Simulation summary

## gas-phase reaction Hacac → CH3CCC(CH3)O + H2O, Hacac: acetylacetone (enol)
PBE0-D3(BJ) results
remark: the same calculation in ωB97M-V missed its lab check on main-group barriers
activation enthalpy ΔH‡ at 298 K, one step: 372.5 kJ mol⁻¹
ΔS‡ at 298 K and 1 bar for one step: 14 J/(mol K)

## amorphous In-Zn oxide (In:Zn = 5:1), Zn atom (bonded to 4 O; 3.74 Å from the defect) at interstitial H (charge -1; as a hydroxyl; nearest metals In at 2.4 Å, In at 2.7 Å, In at 2.7 Å, In at 2.7 Å and In at 2.8 Å)
r2SCAN results
remark: such values missed their lab check; a learned potential made the glass; it may ionize in a larger cell; metals trap two of the electrons, and in HSE06 such forms are almost never as stable as charge +1
⁶⁷Zn NQCC (C_Q): -25.1 MHz
ηQ: 0.56

## otherwise hydrogen-covered silicon (110) face, band of the Si-H stretch of SiH bonded to three Si (3 modes per cell) at the reacting site before the step SiHCl3(g) → SiHCl2* + Cl* (at two bonded surface atoms (bare Si and bare Si)), simulation cell of 1.3 nm²
rev-vdW-DF2 results
mean harmonic wavenumber weighted by IR intensity: 2074 1/cm

## reaction Ti(CH3C(CH2)CH3)(N(CH3)2)2Cl* → Ti(N(CH3)2)2Cl* + CH3C(CH2)CH3* on Al-terminated γ-TiAl(110)
harmonic transition-state theory on rev-vdW-DF2 results
remark: this method missed its lab check on barriers; the program warned about an electronic state
log10 k_fwd (s⁻¹) at 200 °C: 8.1
log10 k_fwd (s⁻¹) at 300 °C: 9.2
log10 k_fwd (s⁻¹) at 400 °C: 9.9
log10 of the reverse reaction rate per site in s⁻¹ at unit coverages and 300 °C: 1.3

## monoclinic ZrO2 (space group P21/c), Os on Zr's site, in its lowest form at each charge
r2SCAN results
remark: the supercell may bias an open shell's anisotropy; not checked against measurements
lowest principal value of the force dipole tensor at defect charge q = +1, Fermi level at the top of the valence band (positive when it dilates the crystal): -11.7 eV
elastic dipole tensor, middle principal component, q = +1, EF at VBM, positive if the defect expands the lattice: -1.8 eV
largest principal value of the elastic dipole tensor in charge state +1 with the Fermi level at the VBM (positive for lattice expansion): 4.6 eV

## aluminum nitride (AlN) (space group P6₃mc), slip by 1/3[-12-10] on (10-10), interlayer gap 1.78 Å at the cut, equibiaxial compressive strain of 2% within the slip plane
HSE06 on r2SCAN geometries results
remark: not checked against measurements
γ_usf with in-plane atomic positions held fixed and relaxation along the plane normal: 2446 mJ/m²

## peroxide-type STH defect (q = +2) in a-InGaZnO (In/Ga/Zn = 2/1/3), residing within a few Å of an O atom with states at the top of the valence band, original first shell: 1 Zn at 1.93 Å, 2 In at 2.04 and 2.07 Å
r2SCAN results
remark: a learned potential made the glass; not checked against measurements, and a related check on crystals missed; a single hole may be bound too weakly; one site in one model; the holes would rather be in the valence band
defect correlation energy U_eff: 0.21 eV

## α-Al₂O₃ (space group R-3c), interstitial Co atom, net magnetization 2 μB (q = +3), 3 μB (q = +2), metastable geometry for q = +3
DD-r2SCAN results
remark: a lower electronic state was found; such values missed their lab check
vertical emission energy for radiative electron capture at charge state +3: 6.98 eV
vertical excitation energy from the defect level to the CBM, initial charge state +2: 10.02 eV
photon energy of vertical emission on hole capture at charge +2, if radiative: 0.12 eV
vertical optical transition energy for hole ionization at q = +3: 3.17 eV

## HfZrO4 (space group P-1), La on Zr's site, an ordered alloy, with the pure elements as reservoirs
r2SCAN with HSE06 band edges results
remark: not checked against measurements
defect formation energy E^f for a mid-gap Fermi level: 2.27 eV
equilibrium charge state for a mid-gap Fermi level: -1 e

## (101)-oriented α-cristobalite SiO₂ with 4.9 × 10¹⁴ surface F atoms/cm², Si atom (bonded to N and 3 C) of intact adsorbed SiMe3(NMe2), 0.61 nm⁻² coverage
r2SCAN ΔSCF on r2SCAN+rVV10 geometries results
remark: its lab check passed, but had no case like this
Si 2p3/2 binding energy (referenced to the vacuum level of the adsorbate-free surface, calibrated to one measured line): 107.17 eV
ΔBE(Si 2p3/2) vs. the substrate peak: -2.61 eV
initial-state part of BE(Si 2p3/2) − BE(substrate Si 2p3/2): -2.07 eV
final-state (screening) contribution to the Si 2p3/2 binding energy shift from the substrate line: -0.54 eV

## amorphous WO₃ surface bearing 4.1 OH groups per square nanometer, a model of the native oxide on W metal, reaction O-H* + Hf(OiPr)4 → O-Hf(OiPr)3* + iPrOH (Hf(OiPr)4 = tetraisopropoxohafnium), 1.46 nm² surface unit cell, gas-phase pressure of 10 Pa
transition-state theory on rev-vdW-DF2//r2SCAN+rVV10 results
remark: this method missed its lab check on sticking probabilities; an upper limit; no saddle was found; one patch of a glass that a learned potential made
decadic logarithm of the reaction probability per incident molecule at 250 °C: 0.0

## a polycrystalline fcc Au interconnect line with a 2 nm nonconducting liner, trench twice as deep as wide, 295 K, diffuse walls, grains as long as the conductor is wide
LAK + a Boltzmann-Landauer line model results
remark: not checked against measurements; some of the line model's inputs missed their lab checks; the functionals differ widely on the bulk resistivity; the grain boundaries' resistance may not be converged; the grain boundaries' resistance may depend on the cell
resistance per length, 10 nm wide trench: 1650 Ω/μm
resistance per length, 15 nm wide trench: 394 Ω/μm
resistance per length, 20 nm wide trench: 162 Ω/μm
resistance per length, 50 nm wide trench: 14.3 Ω/μm

## (-111)-oriented monoclinic HfO₂ after surface hydroxylation (2.3 × 10¹⁴ terminal and 2.3 × 10¹⁴ bridging OH groups/cm²), Cl atom (in Cl3Hf; bonded to Hf) of reacted HfCl4 (split into Cl3Hf (on Hf and O) and Cl (on Hf)), 0.76 nm⁻² coverage
HSE06 ΔSCF on r2SCAN+rVV10 geometries results
remark: its lab check passed, but had no case like this; other products may be lower
Cl 2p3/2 binding energy (referenced to the vacuum level of the adsorbate-free surface, calibrated to one measured line): 203.38 eV

## gas-phase reaction HCl + SiH(NH2)3 → H2 + SiCl(NH2)3, second reactant: a molecular model of a hydride on nitride; surface modeled: silicon nitride
ωB97M-V//ωB97X-D3(BJ) results
quantum tunnelling correction factor at 100 °C from the Eckart model for the highest transition state: 1.2
quantum tunnelling correction factor at 200 °C from the Eckart model for the highest transition state: 1.1
quantum tunnelling correction factor at 300 °C from the Eckart model for the highest transition state: 1.1
quantum tunnelling correction factor at 400 °C from the Eckart model for the highest transition state: 1.1

## amorphous InGaZnO₄ with a low mass density of 4.75 g cm⁻³, In atom (bonded to 6 O; 3.63 Å from the defect) at an O vacancy holding one H (charge -1; as H on metal; the missing O was bonded to 2 Ga and 1 Zn; nearest metals Zn at 1.7 Å, Ga at 1.7 Å, Ga at 2.9 Å, Ga at 3.5 Å and In at 3.8 Å)
HSE06 on r2SCAN geometries results
remark: such values missed their lab check, which had only other elements; a learned potential made the glass; metals trap two of the electrons, and in HSE06 such forms are almost never as stable as charge +1; the sign means little, as η is near 1
QCC C_Q for In-115: -241 MHz

## gaseous (tert-butylimido)tris(ethylmethylamido)tantalum (Ta(NtBu)(NEtMe)3), Ta atom (bonded to 4 N), molecule in isolation
RPBE ΔSCF on r2SCAN+rVV10 geometries results
remark: its lab check passed, but lacked some of these elements; its calibration, in a metal, may not carry over; less sure for a transition metal in a compound
Ta 4f7/2 XPS binding energy on the vacuum scale with single-line experimental calibration: 28.59 eV